Q: What does a dielectric-dependent hybrid with spin–orbit coupling give for the interface of BaGe0.75Hf0.25O3 with SrGe0.75Zr0.25O3, coherently strained to (001)-oriented BaGe0.75Hf0.25O3 (remark: this method failed a lab check: barrier for electrons)?
A: The CBO (SrGe0.75Zr0.25O3 relative to BaGe0.75Hf0.25O3) is 0.821 eV.

Task: estimate the a dielectric-dependent hybrid with spin–orbit coupling result for the interface of Sr0.5Pb0.5Sn0.25Ge0.75O3 with CaSn0.5Hf0.5O3, coherently strained to (001)-oriented KTaO3.
Answer: VBO (Sr0.5Pb0.5Sn0.25Ge0.75O3 relative to CaSn0.5Hf0.5O3) 1.163 eV, computed band gap Eg of Sr0.5Pb0.5Sn0.25Ge0.75O3 1.859 eV and computed band gap Eg of CaSn0.5Hf0.5O3 6.796 eV